- TiPdSi2 in P21/m: DFT (PBE) lattice parameter a 4.918 Å, b lattice parameter 3.540 Å, unit-cell parameter c 7.008 Å, D_calc 5.740 g/cc, mean nearest-neighbor separation 2.442 Å, conventional-cell β 93.77 deg
- In7Sb7S7P2Te12 in R3, far pair: PBEsol+D3 (remark: doubtful: it includes the strain energy of another functional's geometry) binding energy E_b of the defect pair (negative for attraction) 0.397 eV
- FeB-type TiSi, (100) slab, 9.8 Å film: DFT-LDA electronic density of states near the Fermi level (within about 0.2 eV) 0.586 states/eV per atom
- 4H-SiC in P63mc, (10-10) surface, 10.7 Å film, hydrogen-capped: DFT-LDA EA 2.60 eV
- bcc Tl, (111) slab, 16.1 Å film: DFT (PBE) (remark: doubtful) electronic density of states near the Fermi level (within about 0.2 eV) 0.313 states/eV per atom
- TaN in P63/mmc, (10-10) slab, 5.0 Å film: vdW-DF-C09 work function φ 4.22 eV; vs experimental value: TaN (phase not stated): work function = 4.3 eV (film, approximate, gate metal)
- TaNbN in P4/nmm, neutral vacant Ta site, 24-atom cell, from the pure elements: DFT (PBE) formation energy E_f 2.00 eV
- Ru3Ga in I4/mmm, (100) slab, 7.4 Å film: DFT-LDA electronic density of states near the Fermi level (within about 0.2 eV) 1.437 states/eV per atom